Calculated properties

| Formula | System | Functional | Remark | Result |
|---|---|---|---|---|
| gas-phase dissociative ionization e⁻ + MnEt(CO)4 → MnEt(CO)3 + CO⁺ + 2 e⁻ | - | ωB97M-V//ωB97X-D3(BJ) | not checked against measurements | thermochemical threshold energy at 0 K 15.56 eV |
| hydroxylated monoclinic ZrO2(-111), with 4.5 bridging OH per nm² | band of the O-H stretch of weakly hydrogen-bonded OH bonded to Zr (one mode per cell) at the reacting site after the step O-HfCl3* + H2O → O-HfCl2(OH)* + HCl (earlier: HfCl4 binds at O-H and loses Cl as HCl), 1.3 nm² cell | r²SCAN+rVV10 | the product may have lower forms | mean length of the stretching bonds 0.964 Å; Cartesian force constant between the bond's two atoms (along the bond) 48.3 eV/Å²; hydrogen-bond length from H to O 2.29 Å |
| one selenium atom on free-standing monolayer hexagonal BN with a four-atom pore made by removing one N and its three neighbours | permeation TS | rev-vdW-DF2 on r²SCAN+rVV10 geometries | bonds of the sheet break open; the top is no saddle, but the path's highest minimum | net spin moment 2 μB; size of the largest atomic moment that opposes the main one (in its PAW sphere) 0.19 μB; size of the largest atomic moment (in its PAW sphere) 0.47 μB |
| OH/H-terminated Ge(100)-(2×1) (one of each per dimer, all OH on the same side of the dimer row) | surface O atom (bonded to Ge, and to Ga of the adsorbate; level with the adsorbate-free surface's top heavy atom) beside the adsorbed product of the step O-H* + GaMe3 → O-GaMe2* + CH4, adsorption density 0.78 nm⁻² | HSE06 ΔSCF on r²SCAN+rVV10 geometries | its lab check passed, but had no case like this; the product may have lower forms | core-level O 1s binding energy (from the vacuum level of the adsorbate-free surface, calibrated to one measured line) 534.19 eV |